DFT results

Within r2SCAN, Ca3Pd4Ga7 in C2/m, No. 12 is found to have a mean atomic volume of 18.5 Å^3/atom.